r2SCAN+rVV10 predicts that the band of the Si-H stretch of SiH bonded to three C (the lower in wavenumber of 2 such; one mode per cell) at the reacting site before the step SiH4(g) → SiH3* + H* (at two bonded surface atoms (bare Si and bare C)) on otherwise H-covered 4H-SiC(11-20) (1.1 nm² cell) has an average length of the bonds undergoing the stretching vibration of 1.494 angstrom and a Cartesian interatomic force constant along the bond of 15.0 eV/Å².
r2SCAN ΔSCF on HSE06 geometries gives an O atom (bonded to 2 Si at 1.60 to 1.68 Å with an angle of 146°; 3.0 Å from the defect's centre; 1.0 Å into the amorphous SiO2 from the Si/SiO2 interface at the channel's upper face) at a Si dangling bond (backed by three Si) (charge -1; 0.4 Å into the Si from the Si/SiO2 interface at the channel's upper face) in a stack of HfO2/SiO2 on Si(001) (model 2) (remark: atoms' shifts narrowly missed their lab check; one small model of the interface) a change in the same atom's O 1s binding energy on introducing the defect of -0.52 eV.
ωB97M-V/SMD//B3LYP-D4 gives the cleavage of the Ga–O bond of the gallium silicate cluster model Ga(OH)2(H2O)-OSi(OH)3 by OH⁻ in water (3 additional explicit water molecules, 1 M etchant, hydrolysis) (remark: this method missed its lab check; includes the metal's uptake of water; the metal may hold too few waters; forms with a further bridge, which can be much lower, were left out) a ΔG(separated reactants → reactant complex) at 25 °C of -71.7 kJ mol⁻¹, a Gibbs energy of the transition state relative to the separated reactants (Ga-O breaks and 2 H transfers, 25 °C) of -4.6 kJ/mol and a relative Gibbs energy of the post-reaction complex (25 °C, separated reactants as zero) of -55.7 kJ mol⁻¹.
RPBE ΔSCF on r2SCAN+rVV10 geometries gives a surface Ti atom (bonded to 5 N, and to C of the adsorbate; level with the adsorbate-free surface's top heavy atom; one of 2 alike) beside intact adsorbed thiophene on bare TiN(100) (coverage 0.86 per nm²) (remark: its lab check passed, but had no case like this; its calibration, in a metal, may not carry over) a Ti 2p3/2 core-electron binding energy (CEBE) from EF on a scale anchored to one measured line of 454.96 eV.
PBEsol on r2SCAN+rVV10 geometries predicts that a freestanding Hf0.5Zr0.5O2 membrane with (100) faces and 6 cation layers, derived from the centrosymmetric Pbcn polymorph (2 H2O adsorbed on each side of the slab per 30 Å² cell, Hf and Zr on alternating planes, indexed to a 4.9 × 5.7 × 5.2 Å bulk cell) (remark: not checked against measurements; sensitive to the arrangement of H) has a vacuum-level difference ΔE_vac between the two sides (absolute value) of 0.00 eV.
ωB97M-V//ωB97X-D3(BJ) gives the gas-phase oxygen transfer Ir(acac)(CO) + N2O → IrO(acac)(CO) + N2 (acac: acetylacetonate) an Eckart transmission coefficient at 100 °C for the highest-energy transition state of the singlet path of 1.1, an Eckart transmission coefficient at 200 °C for the highest-energy transition state of the singlet path of 1.1, an Eckart transmission coefficient at 300 °C for the highest-energy transition state of the singlet path of 1 and an Eckart transmission coefficient at 400 °C for the highest-energy transition state of the singlet path of 1.
HSE06 (relaxed in HSE06) predicts that an O vacancy holding two H in amorphous InGaZnO4 (cooled at 270 K/ps) (mean over sites) (remark: a learned potential made the glass; not checked against measurements; a larger cell would probably lower r2SCAN's barrier at some sites) has a H2 formation barrier from two metal-bound H (lowest single hop, charge state 0) of 1.69 eV.
r2SCAN+rVV10 predicts that Mg adatom on a free-standing 1T-PtSe2 monolayer with a nearest-neighbour Se divacancy across the layer, one vacancy in the top and one in the bottom face (transition state for permeation through the layer) has an E_def of the sheet of 2.34 eV.